Relaxed structures from a DFT study of these cases:
- MoCl5 adsorbed on a full inhibitor layer of benzenethiol (bound by PhSH → C6H5S* + ½ H2; 2.0 per nm²) on bare W(110)
- the reaction MoCl5 → MoCl4* + Cl* at a full inhibitor layer of benzenethiol (bound by PhSH → C6H5S* + ½ H2; 2.0 per nm²) on bare W(110)
- the reaction [C6H5S]* + MoCl5 → Cl* + [C6H5S]MoCl4* at a full inhibitor layer of benzenethiol (bound by PhSH → C6H5S* + ½ H2; 2.0 per nm²) on bare W(110)
- MoCl5 adsorbed on a full inhibitor layer of benzenethiol (bound by PhSH → C6H5S* + ½ H2; 2.0 per nm²), less one molecule per cell, on bare W(110)

They can include metastable forms and reference structures, such as a clean host or a free molecule. Learned potentials proposed many of the starting structures, and made any amorphous part.

A slab (C18Cl5H15MoS3W84, net moment 1 μB), relaxed in r2SCAN+rVV10 with the first 42 atoms held:
126
Lattice="12.9382 0 0 -5.9863 11.47 0 0 0 27.5" pbc="T T F"
W 3.862 0.273 6
W 11.586 0.819 6
W 6.373 1.365 6
W 1.159 1.912 6
W 8.883 2.458 6
W 3.669 3.004 6
W -1.545 3.55 6
W 6.179 4.096 6
W 0.965 4.643 6
W 8.69 5.189 6
W 3.476 5.735 6
W -1.738 6.281 6
W 5.986 6.827 6
W 0.772 7.374 6
W 8.497 7.92 6
W 3.283 8.466 6
W -1.931 9.012 6
W 5.793 9.558 6
W 0.579 10.104 6
W -4.635 10.651 6
W 3.09 11.197 6
W 0 0 8.235
W 7.724 0.546 8.235
W 2.51 1.092 8.235
W 10.235 1.639 8.235
W 5.021 2.185 8.235
W -0.193 2.731 8.235
W 7.531 3.277 8.235
W 2.317 3.823 8.235
W 10.042 4.37 8.235
W 4.828 4.916 8.235
W -0.386 5.462 8.235
W 7.338 6.008 8.235
W 2.124 6.554 8.235
W -3.09 7.101 8.235
W 4.635 7.647 8.235
W -0.579 8.193 8.235
W 7.145 8.739 8.235
W 1.931 9.285 8.235
W -3.283 9.832 8.235
W 4.441 10.378 8.235
W -0.772 10.924 8.235
W 6.178 4.116 10.434
W 3.853 0.249 10.452
W 11.572 0.814 10.498
W 6.359 1.378 10.47
W 1.151 1.899 10.499
W 8.886 2.456 10.486
W 3.68 3 10.464
W -1.561 3.515 10.476
W 0.963 4.656 10.476
W 8.696 5.191 10.488
W 3.487 5.738 10.465
W -1.712 6.274 10.474
W 5.975 6.824 10.478
W 0.784 7.384 10.455
W 8.503 7.926 10.459
W 3.274 8.45 10.483
W -1.939 9.003 10.452
W 5.809 9.553 10.47
W 0.565 10.085 10.465
W -4.642 10.65 10.471
W 3.072 11.218 10.463
W 7.615 0.491 12.619
W 2.51 1.065 12.647
W 4.986 2.182 12.587
W 7.517 3.288 12.633
W -0.374 5.435 12.598
W 7.357 5.946 12.646
W 7.144 8.719 12.615
W 4.41 10.39 12.606
W -0.787 10.946 12.616
W -0.233 2.676 12.662
W 2.337 3.846 12.661
W 10.078 4.359 12.67
W 4.854 4.913 12.704
W 2.148 6.595 12.735
W -3.053 7.106 12.672
W 4.644 7.631 12.707
W -0.537 8.204 12.699
W 1.929 9.278 12.711
W -3.292 9.832 12.71
W 6.962 11.403 12.757
W 10.236 1.63 12.94
S 8.088 1.936 14.46
S 1.493 2.402 14.483
S 9.046 5.729 14.552
C -1.422 9.659 14.582
C 1.533 5.135 14.719
C 2.345 3.944 14.808
C 3.788 4.029 14.811
C 3.559 6.502 14.784
C -1.489 7.203 14.794
C -2.934 7.256 14.837
Cl 5.974 8.374 14.845
C 4.423 5.317 14.904
C 2.126 6.418 14.93
C -0.711 8.409 14.874
C -3.597 8.538 14.889
C -2.847 9.751 14.897
H -0.845 10.568 14.856
H 0.479 4.98 14.965
Cl 2.565 9.896 15.037
Mo 5.059 10.746 15.019
H -1.045 6.265 15.12
H 4.332 3.147 15.153
H 3.938 7.404 15.239
Cl -5.595 11.215 15.243
H 8.332 8.561 15.269
Cl 10.926 1.683 15.403
H 5.312 5.42 15.513
H 1.6 7.187 15.474
H 0.194 8.444 15.465
H -3.207 10.596 15.466
H 6.62 3.915 15.719
C 7.574 2.055 16.167
C 6.835 3.189 16.495
H 8.543 0.26 16.887
C 7.929 1.116 17.129
Cl 4.767 10.218 17.367
C 6.402 3.363 17.801
H 5.819 4.239 18.061
C 7.497 1.311 18.435
C 6.731 2.421 18.772
H 7.775 0.587 19.191
H 6.399 2.56 19.793

A slab (C18Cl5H15MoS3W84, net moment 2 μB), relaxed in r2SCAN+rVV10 with the first 42 atoms held:
126
Lattice="12.9382 0 0 -5.9863 11.47 0 0 0 27.5" pbc="T T F"
W 3.862 0.273 6
W 11.586 0.819 6
W 6.373 1.365 6
W 1.159 1.912 6
W 8.883 2.458 6
W 3.669 3.004 6
W -1.545 3.55 6
W 6.179 4.096 6
W 0.965 4.643 6
W 8.69 5.189 6
W 3.476 5.735 6
W -1.738 6.281 6
W 5.986 6.827 6
W 0.772 7.374 6
W 8.497 7.92 6
W 3.283 8.466 6
W -1.931 9.012 6
W 5.793 9.558 6
W 0.579 10.104 6
W -4.635 10.651 6
W 3.09 11.197 6
W 0 0 8.235
W 7.724 0.546 8.235
W 2.51 1.092 8.235
W 10.235 1.639 8.235
W 5.021 2.185 8.235
W -0.193 2.731 8.235
W 7.531 3.277 8.235
W 2.317 3.823 8.235
W 10.042 4.37 8.235
W 4.828 4.916 8.235
W -0.386 5.462 8.235
W 7.338 6.008 8.235
W 2.124 6.554 8.235
W -3.09 7.101 8.235
W 4.635 7.647 8.235
W -0.579 8.193 8.235
W 7.145 8.739 8.235
W 1.931 9.285 8.235
W -3.283 9.832 8.235
W 4.441 10.378 8.235
W -0.772 10.924 8.235
W 0.772 7.369 10.443
W 3.867 0.251 10.457
W 11.591 0.809 10.473
W 6.368 1.375 10.456
W 1.179 1.915 10.467
W 8.877 2.468 10.494
W 3.68 2.994 10.455
W -1.544 3.536 10.466
W 6.193 4.11 10.472
W 0.954 4.647 10.49
W 8.7 5.212 10.513
W 3.476 5.727 10.458
W -1.736 6.271 10.505
W 5.966 6.836 10.464
W 8.503 7.917 10.497
W 3.265 8.462 10.484
W -1.939 9.002 10.466
W 5.791 9.543 10.456
W 0.58 10.106 10.477
W -4.638 10.654 10.454
W 3.08 11.203 10.457
W 2.484 1.048 12.632
W 5.009 2.187 12.606
W -0.393 5.466 12.625
W 7.181 8.791 12.592
W 1.935 9.274 12.619
W -0.77 10.977 12.614
W 6.944 11.432 12.602
W 7.684 0.547 12.741
W 10.231 1.599 12.67
W -0.217 2.703 12.714
W 7.475 3.248 12.655
W 2.306 3.822 12.682
W 4.8 4.874 12.685
W 7.295 6.012 12.675
W 2.143 6.575 12.735
W 4.626 7.614 12.665
W -0.553 8.206 12.662
W 4.439 10.336 12.702
W 10.074 4.357 12.751
W -3.275 9.826 12.75
W -3.012 7.102 12.922
S 8.282 4.7 14.392
S 1.529 2.314 14.514
Cl 6.367 7.619 14.507
S 11.089 2.938 14.582
C -1.458 9.856 14.581
C 2.801 10.404 14.619
C -1.363 7.39 14.739
C 10.925 0.146 14.775
C 10.181 1.389 14.823
C 2.381 3.881 14.832
C 3.819 3.946 14.796
C 1.582 5.077 14.755
C 3.63 6.422 14.772
C -0.653 8.648 14.806
H -0.942 10.81 14.83
C 8.024 0.156 14.924
C 8.747 1.385 14.931
C 4.479 5.219 14.882
C 2.193 6.361 14.934
H 2.286 9.469 14.906
C -2.868 9.852 14.936
C 4.244 10.367 14.888
C -3.525 8.585 14.971
H 11.973 0.183 15.088
H 4.365 3.056 15.12
H 0.538 4.961 15.054
H -0.812 6.526 15.096
C -2.823 7.29 15.053
H 4.051 7.323 15.2
H 8.268 2.272 15.324
H 8.412 8.589 15.372
H 0.221 8.721 15.442
H -3.303 10.7 15.449
H 7.13 0.084 15.532
H 5.39 5.283 15.469
H 1.671 7.106 15.52
H 4.69 9.561 15.455
Cl -1.026 5.082 16.857
Mo -3.206 6.178 16.859
Cl 7.551 7.02 17.254
Cl 8.957 4.08 17.504
Cl -2.373 7.622 18.38

A slab (C18Cl5H15MoS3W84, net moment 1 μB), relaxed in r2SCAN+rVV10 with the first 42 atoms held:
126
Lattice="12.9382 0 0 -5.9863 11.47 0 0 0 27.5" pbc="T T F"
W 3.862 0.273 6
W 11.586 0.819 6
W 6.373 1.365 6
W 1.159 1.912 6
W 8.883 2.458 6
W 3.669 3.004 6
W -1.545 3.55 6
W 6.179 4.096 6
W 0.965 4.643 6
W 8.69 5.189 6
W 3.476 5.735 6
W -1.738 6.281 6
W 5.986 6.827 6
W 0.772 7.374 6
W 8.497 7.92 6
W 3.283 8.466 6
W -1.931 9.012 6
W 5.793 9.558 6
W 0.579 10.104 6
W -4.635 10.651 6
W 3.09 11.197 6
W 0 0 8.235
W 7.724 0.546 8.235
W 2.51 1.092 8.235
W 10.235 1.639 8.235
W 5.021 2.185 8.235
W -0.193 2.731 8.235
W 7.531 3.277 8.235
W 2.317 3.823 8.235
W 10.042 4.37 8.235
W 4.828 4.916 8.235
W -0.386 5.462 8.235
W 7.338 6.008 8.235
W 2.124 6.554 8.235
W -3.09 7.101 8.235
W 4.635 7.647 8.235
W -0.579 8.193 8.235
W 7.145 8.739 8.235
W 1.931 9.285 8.235
W -3.283 9.832 8.235
W 4.441 10.378 8.235
W -0.772 10.924 8.235
W 3.664 3.005 10.449
W 0.774 7.381 10.445
W 3.856 0.262 10.461
W 11.578 0.809 10.477
W 6.369 1.373 10.477
W 1.153 1.903 10.496
W 8.88 2.442 10.501
W -1.562 3.527 10.464
W 6.178 4.091 10.467
W 0.957 4.666 10.476
W 8.694 5.186 10.494
W 3.486 5.734 10.472
W -1.722 6.278 10.473
W 5.977 6.813 10.478
W 8.506 7.925 10.463
W 3.274 8.438 10.471
W -1.934 9.011 10.452
W 5.821 9.542 10.451
W 0.586 10.099 10.483
W -4.643 10.655 10.469
W 3.08 11.207 10.455
W 5.003 2.157 12.625
W -0.241 2.691 12.641
W -0.382 5.448 12.596
W 7.136 8.734 12.601
W 4.458 10.349 12.553
W -0.829 10.923 12.605
W 7.686 0.515 12.727
W 2.486 1.069 12.655
W 7.537 3.285 12.663
W 2.329 3.85 12.656
W 10.045 4.338 12.687
W 4.837 4.927 12.714
W 7.333 5.946 12.656
W 2.129 6.609 12.734
W -3.06 7.111 12.672
W 4.627 7.63 12.712
W -0.566 8.203 12.699
W 1.897 9.272 12.654
W -3.317 9.847 12.725
W 10.241 1.641 12.787
W 6.92 11.444 12.774
S 6.64 1.955 14.45
S 1.452 2.428 14.481
S 9.024 5.738 14.536
C -1.538 9.718 14.611
C 1.48 5.169 14.693
C 2.292 3.979 14.808
C 3.508 6.538 14.806
C -2.991 7.281 14.84
C -1.548 7.258 14.817
Cl 5.818 8.551 14.782
C 3.729 4.069 14.858
H 0.42 5.014 14.927
C 4.37 5.351 14.927
C 2.075 6.447 14.932
C -3.691 8.546 14.869
C -0.795 8.479 14.88
C -2.968 9.778 14.917
Cl 2.159 10.404 14.856
H -0.991 10.636 14.898
Mo 4.71 10.976 14.97
H 4.261 3.191 15.204
H -1.085 6.334 15.152
H 8.228 8.539 15.23
Cl 10.172 1.812 15.279
H 3.888 7.438 15.266
Cl -5.914 11.377 15.286
H 5.262 5.442 15.535
H 1.531 7.219 15.456
H 0.106 8.532 15.476
H -3.373 10.616 15.468
H 7.22 4.354 15.926
C 6.852 2.26 16.205
C 7.124 3.551 16.646
H 6.521 0.201 16.745
C 6.728 1.202 17.101
Cl 4.33 10.174 17.208
C 7.283 3.782 18.005
H 7.497 4.785 18.355
C 6.904 1.445 18.456
C 7.181 2.73 18.909
H 6.833 0.623 19.157
H 7.32 2.911 19.968

A slab (C18H15S3W84), relaxed in r2SCAN+rVV10 with the first 42 atoms held:
120
Lattice="12.9382 0 0 -5.9863 11.47 0 0 0 22.5" pbc="T T F"
W 3.862 0.273 6
W 11.586 0.819 6
W 6.373 1.365 6
W 1.159 1.912 6
W 8.883 2.458 6
W 3.669 3.004 6
W -1.545 3.55 6
W 6.179 4.096 6
W 0.965 4.643 6
W 8.69 5.189 6
W 3.476 5.735 6
W -1.738 6.281 6
W 5.986 6.827 6
W 0.772 7.374 6
W 8.497 7.92 6
W 3.283 8.466 6
W -1.931 9.012 6
W 5.793 9.558 6
W 0.579 10.104 6
W -4.635 10.651 6
W 3.09 11.197 6
W 0 0 8.235
W 7.724 0.546 8.235
W 2.51 1.092 8.235
W 10.235 1.639 8.235
W 5.021 2.185 8.235
W -0.193 2.731 8.235
W 7.531 3.277 8.235
W 2.317 3.823 8.235
W 10.042 4.37 8.235
W 4.828 4.916 8.235
W -0.386 5.462 8.235
W 7.338 6.008 8.235
W 2.124 6.554 8.235
W -3.09 7.101 8.235
W 4.635 7.647 8.235
W -0.579 8.193 8.235
W 7.145 8.739 8.235
W 1.931 9.285 8.235
W -3.283 9.832 8.235
W 4.441 10.378 8.235
W -0.772 10.924 8.235
W 0.768 7.375 10.441
W 3.104 11.174 10.446
W 3.862 0.26 10.475
W 11.587 0.822 10.481
W 6.371 1.363 10.468
W 1.163 1.92 10.49
W 8.886 2.443 10.489
W 3.667 3.007 10.461
W -1.556 3.538 10.456
W 6.184 4.086 10.47
W 0.95 4.657 10.482
W 8.688 5.188 10.498
W 3.474 5.728 10.46
W -1.728 6.28 10.48
W 5.969 6.812 10.478
W 8.492 7.93 10.478
W 3.273 8.448 10.487
W -1.935 9.013 10.464
W 5.798 9.545 10.468
W 0.583 10.095 10.491
W -4.646 10.661 10.459
W 10.239 1.627 12.64
W 5.009 2.151 12.62
W -0.392 5.455 12.593
W 4.658 7.67 12.649
W 7.137 8.728 12.622
W 1.933 9.296 12.637
W 4.426 10.361 12.624
W -0.799 10.914 12.646
W 6.918 11.44 12.62
W 7.732 0.494 12.669
W 2.468 1.072 12.672
W -0.251 2.708 12.695
W 7.545 3.261 12.679
W 2.307 3.843 12.679
W 10.042 4.302 12.698
W 4.84 4.922 12.728
W 7.315 5.955 12.68
W 2.11 6.578 12.706
W -3.075 7.097 12.686
W -0.561 8.194 12.714
W -3.311 9.868 12.729
S 6.688 1.784 14.417
S 1.449 2.422 14.533
S 8.976 5.686 14.53
C 3.84 6.403 14.599
C -1.615 9.704 14.647
C 2.378 3.972 14.845
C 1.676 5.233 14.79
C -1.622 7.242 14.842
C -3.062 7.253 14.843
C -3.782 8.511 14.76
C 3.821 3.947 14.857
C 4.575 5.166 14.906
C 2.396 6.478 14.879
H 4.392 7.325 14.881
C -0.864 8.46 14.898
C -3.061 9.754 14.902
H -1.086 10.615 14.973
H 0.629 5.2 15.094
H 8.104 8.488 15.064
H 4.287 3.025 15.189
H -1.157 6.31 15.157
H 5.482 5.216 15.493
H 2.003 7.291 15.476
H 0.037 8.498 15.5
H -3.488 10.563 15.479
H 7.204 4.058 16.135
C 7.03 1.92 16.175
H 0.989 11.26 16.448
C 7.222 3.169 16.755
C 7.095 0.754 16.932
C 7.468 3.248 18.12
C 7.34 0.847 18.295
H 7.625 4.217 18.579
C 7.521 2.092 18.89
H 1.408 11.415 18.893
H 7.714 2.159 19.954

A slab (C18Cl5H15MoS3W84, net moment 2.7 μB), relaxed in r2SCAN+rVV10 with the first 42 atoms held:
126
Lattice="12.9382 0 0 -5.9863 11.47 0 0 0 27.5" pbc="T T F"
W 3.862 0.273 6
W 11.586 0.819 6
W 6.373 1.365 6
W 1.159 1.912 6
W 8.883 2.458 6
W 3.669 3.004 6
W -1.545 3.55 6
W 6.179 4.096 6
W 0.965 4.643 6
W 8.69 5.189 6
W 3.476 5.735 6
W -1.738 6.281 6
W 5.986 6.827 6
W 0.772 7.374 6
W 8.497 7.92 6
W 3.283 8.466 6
W -1.931 9.012 6
W 5.793 9.558 6
W 0.579 10.104 6
W -4.635 10.651 6
W 3.09 11.197 6
W 0 0 8.235
W 7.724 0.546 8.235
W 2.51 1.092 8.235
W 10.235 1.639 8.235
W 5.021 2.185 8.235
W -0.193 2.731 8.235
W 7.531 3.277 8.235
W 2.317 3.823 8.235
W 10.042 4.37 8.235
W 4.828 4.916 8.235
W -0.386 5.462 8.235
W 7.338 6.008 8.235
W 2.124 6.554 8.235
W -3.09 7.101 8.235
W 4.635 7.647 8.235
W -0.579 8.193 8.235
W 7.145 8.739 8.235
W 1.931 9.285 8.235
W -3.283 9.832 8.235
W 4.441 10.378 8.235
W -0.772 10.924 8.235
W 3.864 0.242 10.424
W 6.364 1.37 10.444
W 6.187 4.114 10.428
W 0.776 7.383 10.432
W -1.929 9.002 10.434
W 11.582 0.807 10.501
W 1.159 1.911 10.502
W 8.875 2.468 10.482
W 3.673 3.018 10.485
W -1.566 3.54 10.479
W 0.947 4.633 10.48
W 8.696 5.196 10.488
W 3.46 5.733 10.486
W -1.734 6.26 10.492
W 5.973 6.829 10.466
W 8.493 7.934 10.466
W 3.282 8.478 10.498
W 5.787 9.551 10.509
W 0.581 10.092 10.478
W -4.652 10.664 10.464
W 3.086 11.188 10.457
W 2.535 1.051 12.613
W 10.2 1.574 12.644
W 5.026 2.143 12.557
W 7.513 3.261 12.609
W -0.34 5.492 12.585
W 7.382 6.008 12.635
W 2.14 6.568 12.63
W 7.159 8.737 12.603
W -0.83 10.941 12.569
W 7.636 0.525 12.693
W -0.268 2.687 12.694
W 4.936 4.929 12.661
W -3.053 7.104 12.655
W -0.563 8.183 12.711
W 1.91 9.296 12.692
W -3.291 9.846 12.678
W 2.41 3.832 12.837
W 4.665 7.597 12.795
W 4.437 10.37 12.802
W 6.956 11.43 12.751
W 10.026 4.281 12.885
S 1.48 2.24 14.37
C 3.576 4.436 14.403
C 8.901 1.281 14.624
Cl -1.035 4.195 14.595
C 2.501 5.426 14.616
S 8.899 5.918 14.622
C -1.582 9.774 14.566
S 8.795 3.057 14.742
C 2.952 6.814 14.743
C 10.167 0.566 14.769
C -3.086 7.41 14.814
C -3.774 8.682 14.785
C 2.92 9.921 14.792
H -1.056 10.712 14.831
C 1.671 10.653 14.785
C 7.651 0.613 14.872
C 4.88 4.646 14.918
C -1.654 7.345 14.898
C -0.86 8.53 14.885
C -3.006 9.875 14.867
C 4.379 7.106 14.983
C 4.167 10.611 14.973
C 5.283 6.002 15.077
H 8.127 8.703 15.127
H 10.997 1.097 15.217
H 5.559 3.853 15.208
H 0.813 10.163 15.211
H 1.709 5.141 15.306
H -1.21 6.449 15.302
H 2.245 7.414 15.308
H 2.89 8.954 15.259
Cl 7.104 11.133 15.297
H 6.846 1.131 15.375
H -3.386 10.745 15.381
H 6.277 6.201 15.459
H 0.011 8.542 15.529
H 4.634 7.976 15.582
H 4.914 10.18 15.622
Mo 0.697 1.792 16.626
Cl 2.714 0.907 17.311
Cl 1.017 3.951 17.436
Cl 11.713 1.419 17.857

A slab (C12Cl5H10MoS2W84, net moment 0.8 μB), relaxed in r2SCAN+rVV10 with the first 42 atoms held:
114
Lattice="12.9382 0 0 -5.9863 11.47 0 0 0 25" pbc="T T F"
W 3.862 0.273 6
W 11.586 0.819 6
W 6.373 1.365 6
W 1.159 1.912 6
W 8.883 2.458 6
W 3.669 3.004 6
W -1.545 3.55 6
W 6.179 4.096 6
W 0.965 4.643 6
W 8.69 5.189 6
W 3.476 5.735 6
W -1.738 6.281 6
W 5.986 6.827 6
W 0.772 7.374 6
W 8.497 7.92 6
W 3.283 8.466 6
W -1.931 9.012 6
W 5.793 9.558 6
W 0.579 10.104 6
W -4.635 10.651 6
W 3.09 11.197 6
W 0 0 8.235
W 7.724 0.546 8.235
W 2.51 1.092 8.235
W 10.235 1.639 8.235
W 5.021 2.185 8.235
W -0.193 2.731 8.235
W 7.531 3.277 8.235
W 2.317 3.823 8.235
W 10.042 4.37 8.235
W 4.828 4.916 8.235
W -0.386 5.462 8.235
W 7.338 6.008 8.235
W 2.124 6.554 8.235
W -3.09 7.101 8.235
W 4.635 7.647 8.235
W -0.579 8.193 8.235
W 7.145 8.739 8.235
W 1.931 9.285 8.235
W -3.283 9.832 8.235
W 4.441 10.378 8.235
W -0.772 10.924 8.235
W 3.852 0.247 10.46
W 11.591 0.806 10.465
W 6.348 1.364 10.454
W 1.154 1.912 10.501
W 8.869 2.456 10.465
W 3.673 3.003 10.474
W -1.55 3.541 10.451
W 6.186 4.095 10.453
W 0.955 4.66 10.482
W 8.692 5.185 10.501
W 3.468 5.735 10.46
W -1.718 6.28 10.482
W 5.968 6.806 10.46
W 0.789 7.401 10.478
W 8.494 7.923 10.474
W 3.279 8.469 10.508
W -1.927 9.005 10.46
W 5.803 9.536 10.455
W 0.583 10.103 10.508
W -4.639 10.655 10.453
W 3.083 11.187 10.467
W 10.231 1.633 12.603
W 4.967 2.156 12.575
W 7.519 3.256 12.635
W -0.39 5.455 12.594
W 4.666 7.632 12.635
W 7.144 8.678 12.575
W -0.8 10.945 12.635
W 6.939 11.45 12.635
W 7.675 0.568 12.675
W 2.466 1.051 12.677
W -0.222 2.719 12.694
W 2.296 3.833 12.688
W 10.045 4.338 12.695
W 4.847 4.902 12.704
W 7.323 5.949 12.677
W 2.129 6.574 12.728
W -3.071 7.085 12.688
W -0.564 8.206 12.729
W -3.304 9.843 12.704
W 4.484 10.344 12.676
W 1.974 9.357 12.827
S 1.5 2.374 14.538
S 8.942 5.706 14.538
C 3.916 6.335 14.612
C -1.604 9.68 14.611
Mo 9.352 0.185 14.844
C 2.465 3.893 14.841
C 3.914 3.864 14.767
C 1.769 5.149 14.847
C -1.661 7.228 14.847
C -3.097 7.264 14.841
C -3.793 8.536 14.766
Cl 7.387 1.799 14.891
Cl 10.648 2.325 14.924
C 4.66 5.093 14.88
C 2.473 6.393 14.9
H 4.463 7.253 14.911
C -0.884 8.428 14.9
C -3.049 9.765 14.88
H -1.043 10.59 14.91
Cl 5.705 10.659 14.893
H 4.396 2.934 15.081
H 8.097 8.532 15.08
H 0.725 5.116 15.156
H -1.208 6.288 15.157
Cl 2.12 9.596 15.287
H 5.578 5.117 15.452
H 2.087 7.193 15.516
H 0.003 8.456 15.516
H -3.452 10.59 15.452
Cl 9.448 0.343 17.237

A slab (C12Cl5H10MoS2W84, net moment 0.8 μB), relaxed in r2SCAN+rVV10 with the first 42 atoms held:
114
Lattice="12.9382 0 0 -5.9863 11.47 0 0 0 25" pbc="T T F"
W 3.862 0.273 6
W 11.586 0.819 6
W 6.373 1.365 6
W 1.159 1.912 6
W 8.883 2.458 6
W 3.669 3.004 6
W -1.545 3.55 6
W 6.179 4.096 6
W 0.965 4.643 6
W 8.69 5.189 6
W 3.476 5.735 6
W -1.738 6.281 6
W 5.986 6.827 6
W 0.772 7.374 6
W 8.497 7.92 6
W 3.283 8.466 6
W -1.931 9.012 6
W 5.793 9.558 6
W 0.579 10.104 6
W -4.635 10.651 6
W 3.09 11.197 6
W 0 0 8.235
W 7.724 0.546 8.235
W 2.51 1.092 8.235
W 10.235 1.639 8.235
W 5.021 2.185 8.235
W -0.193 2.731 8.235
W 7.531 3.277 8.235
W 2.317 3.823 8.235
W 10.042 4.37 8.235
W 4.828 4.916 8.235
W -0.386 5.462 8.235
W 7.338 6.008 8.235
W 2.124 6.554 8.235
W -3.09 7.101 8.235
W 4.635 7.647 8.235
W -0.579 8.193 8.235
W 7.145 8.739 8.235
W 1.931 9.285 8.235
W -3.283 9.832 8.235
W 4.441 10.378 8.235
W -0.772 10.924 8.235
W 3.853 0.247 10.46
W 11.594 0.807 10.462
W 6.347 1.363 10.455
W 1.156 1.912 10.502
W 8.869 2.458 10.463
W 3.673 3.004 10.474
W -1.55 3.542 10.454
W 6.185 4.096 10.454
W 0.954 4.658 10.482
W 8.692 5.186 10.503
W 3.468 5.735 10.46
W -1.719 6.278 10.483
W 5.967 6.807 10.46
W 0.789 7.401 10.477
W 8.495 7.923 10.475
W 3.279 8.469 10.508
W -1.927 9.006 10.46
W 5.803 9.535 10.455
W 0.584 10.102 10.508
W -4.637 10.656 10.454
W 3.083 11.185 10.468
W 10.225 1.621 12.582
W 4.965 2.156 12.576
W 7.518 3.258 12.631
W -0.391 5.454 12.595
W 4.668 7.634 12.636
W 7.145 8.677 12.576
W -0.799 10.948 12.636
W 6.941 11.45 12.63
W 7.671 0.571 12.675
W 2.465 1.052 12.678
W -0.227 2.722 12.708
W 2.291 3.834 12.687
W 10.05 4.333 12.711
W 4.847 4.904 12.703
W 7.324 5.948 12.678
W 2.128 6.576 12.726
W -3.067 7.082 12.687
W -0.562 8.206 12.725
W -3.303 9.842 12.703
W 4.488 10.341 12.676
W 1.975 9.358 12.826
S 1.509 2.376 14.545
S 8.939 5.714 14.546
C 3.922 6.338 14.613
C -1.605 9.687 14.611
Mo 9.37 0.216 14.831
C 2.473 3.896 14.84
C 3.923 3.869 14.77
C -1.661 7.236 14.85
C -3.097 7.272 14.84
C -3.793 8.544 14.771
Cl 7.408 1.823 14.89
Cl 10.689 2.404 14.863
C 4.665 5.097 14.882
C 1.776 5.153 14.851
C 2.479 6.397 14.9
H 4.469 7.257 14.909
C -0.884 8.435 14.899
C -3.048 9.771 14.883
H -1.044 10.597 14.907
Cl 5.719 10.693 14.89
H 4.405 2.939 15.085
H 8.098 8.541 15.087
H 0.733 5.12 15.163
H -1.206 6.297 15.161
Cl 2.136 9.627 15.291
H 5.588 5.122 15.446
H -3.453 10.601 15.446
H 2.094 7.198 15.515
H 0.004 8.466 15.515
Cl 9.492 0.41 17.219

A slab (C12Cl5H10MoS2W84, net moment 0.8 μB), relaxed in r2SCAN+rVV10 with the first 42 atoms held:
114
Lattice="12.9382 0 0 -5.9863 11.47 0 0 0 25" pbc="T T F"
W 3.862 0.273 6
W 11.586 0.819 6
W 6.373 1.365 6
W 1.159 1.912 6
W 8.883 2.458 6
W 3.669 3.004 6
W -1.545 3.55 6
W 6.179 4.096 6
W 0.965 4.643 6
W 8.69 5.189 6
W 3.476 5.735 6
W -1.738 6.281 6
W 5.986 6.827 6
W 0.772 7.374 6
W 8.497 7.92 6
W 3.283 8.466 6
W -1.931 9.012 6
W 5.793 9.558 6
W 0.579 10.104 6
W -4.635 10.651 6
W 3.09 11.197 6
W 0 0 8.235
W 7.724 0.546 8.235
W 2.51 1.092 8.235
W 10.235 1.639 8.235
W 5.021 2.185 8.235
W -0.193 2.731 8.235
W 7.531 3.277 8.235
W 2.317 3.823 8.235
W 10.042 4.37 8.235
W 4.828 4.916 8.235
W -0.386 5.462 8.235
W 7.338 6.008 8.235
W 2.124 6.554 8.235
W -3.09 7.101 8.235
W 4.635 7.647 8.235
W -0.579 8.193 8.235
W 7.145 8.739 8.235
W 1.931 9.285 8.235
W -3.283 9.832 8.235
W 4.441 10.378 8.235
W -0.772 10.924 8.235
W 3.853 0.247 10.46
W 11.594 0.807 10.462
W 6.347 1.363 10.454
W 1.155 1.913 10.502
W 8.869 2.459 10.462
W 3.673 3.004 10.475
W -1.55 3.543 10.455
W 6.186 4.097 10.453
W 0.954 4.658 10.483
W 8.692 5.186 10.503
W 3.468 5.735 10.46
W -1.719 6.278 10.483
W 5.967 6.807 10.46
W 0.789 7.401 10.477
W 8.495 7.923 10.475
W 3.279 8.468 10.508
W -1.927 9.005 10.46
W 5.803 9.535 10.454
W 0.583 10.102 10.508
W -4.637 10.656 10.453
W 3.083 11.185 10.468
W 10.223 1.619 12.575
W 4.966 2.156 12.577
W 7.519 3.26 12.629
W -0.391 5.455 12.593
W 4.67 7.634 12.635
W 7.145 8.677 12.577
W -0.8 10.949 12.635
W 6.942 11.452 12.629
W 7.67 0.571 12.675
W 2.466 1.053 12.679
W -0.23 2.721 12.716
W 2.289 3.836 12.689
W 10.051 4.332 12.716
W 4.847 4.903 12.701
W 7.324 5.95 12.679
W 2.129 6.576 12.726
W -3.066 7.082 12.689
W -0.562 8.207 12.726
W -3.303 9.843 12.701
W 4.489 10.341 12.675
W 1.976 9.36 12.826
S 1.513 2.375 14.549
S 8.938 5.717 14.549
C 3.924 6.337 14.612
C -1.603 9.688 14.612
Mo 9.375 0.222 14.826
Cl 10.717 2.44 14.836
C 2.475 3.898 14.842
C 3.925 3.869 14.767
C -3.095 7.274 14.842
C -3.792 8.546 14.766
Cl 7.415 1.835 14.889
C 4.668 5.097 14.881
C 1.778 5.154 14.854
C 2.481 6.398 14.901
C -1.66 7.238 14.856
H 4.473 7.256 14.906
C -0.882 8.437 14.902
C -3.047 9.773 14.88
H -1.042 10.599 14.906
Cl 5.726 10.7 14.89
H 4.407 2.938 15.082
H 8.098 8.543 15.081
H 0.736 5.122 15.166
H -1.206 6.298 15.168
Cl 2.144 9.635 15.293
H 5.59 5.121 15.445
H -3.451 10.601 15.446
H 2.098 7.201 15.515
H 0.008 8.468 15.514
Cl 9.506 0.439 17.207
